First-principles data

* Nb4Pt5 (space group I4/mmm): PET-OMat-S (machine-learned potential) incompressibility 217 GPa
* NbPdAu7 (space group Imm2): PET-OMAD-S (machine-learned potential) incompressibility 171 GPa
* Cu2Al2SeTe3 (space group C2): GGA-PBEsol incompressibility 61 GPa
* Ti2PtPdGa2 (space group P-6m2): GGA-PBEsol incompressibility 170 GPa
* CaLaAgSe3 (space group P2_1/m): GGA-PBEsol incompressibility 48 GPa
* Ti2Mo5 (space group R-3m): EAM (force field) incompressibility 197 GPa
* ordered Ta0.25Nb0.75Fe3 (space group Im-3m): SevenNet-0 (machine-learned potential) incompressibility 146 GPa
* ScBi2InO6 (space group R3): MACE-MPA-0+D3(BJ) (machine-learned potential) incompressibility 107 GPa